Cs$_{7}$KF$_{8}$ (space group Fm$\bar{3}$m, #225) / PET-MAD-S 1.6+D3(BJ) (machine-learned potential) / B$_{0}$: 26 GPa
cadmium tin phosphide (space group R3m, #160) / MACE-MPA-0 (machine-learned potential) / B$_{0}$: 53 GPa
Al2GaN3 (space group Cmc21) / MACE-MPA-0 (machine-learned potential) / B$_{0}$: 174 GPa
KIn$_{2}$Ga (space group F$\bar{4}$3m, #216) / PBEsol / B$_{0}$: 31 GPa
ScCu2InO4 (space group C2/m) / LDA / B$_{0}$: 152 GPa
TiV$_{2}$MoO$_{8}$ (space group P$\bar{1}$, #2) / CHGNet 0.3.0 (machine-learned potential) / B$_{0}$: 168 GPa
zinc-blende ZnS / PET-OMat-S (machine-learned potential) / B$_{0}$: 69 GPa [expt.: bulk modulus 77.1 GPa (cubic)]
Al6P4SbAs (space group Cm) / GFN1-xTB (tight binding) / B$_{0}$: 70 GPa
rock-salt TaC (space group Fm-3m) / PBE / B$_{0}$: 326 GPa [expt.: bulk modulus 330 GPa (298 K, isothermal)]
Zn3SSeTe (space group Cm) / PET-MAD-S 1.6+D3(BJ) (machine-learned potential) / B$_{0}$: 62 GPa
LaYNb$_{2}$O$_{8}$ (space group P2, #3) / MACE-MPA-0 (machine-learned potential) / B$_{0}$: 136 GPa
Y$_{2}$TaNbO$_{8}$ (space group C2, #5) / SevenNet-0 (machine-learned potential) / B$_{0}$: 138 GPa
SnSi$_{5}$C$_{6}$ (space group Pm, #6) / PET-MAD-S 1.6 (machine-learned potential) / B$_{0}$: 197 GPa
NiAgCu$_{2}$ (space group P$\bar{3}$m1, #164) / EAM (force field) / B$_{0}$: 116 GPa
Mg$_{6}$TeSeO$_{12}$ (space group R$\bar{3}$, #148) / PBEsol / B$_{0}$: 135 GPa
YScGa$_{2}$N$_{4}$ (space group P2/m, #10) / LDA / B$_{0}$: 215 GPa
Ruddlesden–Popper Cs2CdCl4 (space group I4/mmm) / PBE / B$_{0}$: 17 GPa
MnFePBr (space group Pmm2, #25) / rVV10 / B$_{0}$: 43 GPa
Cd$_{6}$Se$_{3}$Te$_{2}$S (space group Cm, #8) / PET-OMAD-S (machine-learned potential) / B$_{0}$: 48 GPa
ZrSnGeSiO$_{8}$ (space group I$\bar{4}$, #82) / rigid-ion Morse (force field) / B$_{0}$: 217 GPa
C$_{3}$Si$_{7}$ (space group Imm2, #44) / PET-OMAD-S (machine-learned potential) / B$_{0}$: 138 GPa
Nb$_{2}$AsP (space group Pmm2, #25) / PBEsol / B$_{0}$: 191 GPa
Al$_{3}$Co (space group Pm$\bar{3}$m, #221) / PBEsol / B$_{0}$: 136 GPa
Na$_{2}$MgMn$_{3}$O$_{8}$ (space group R$\bar{3}$m, #166) / PET-OMat-S (machine-learned potential) / B$_{0}$: 111 GPa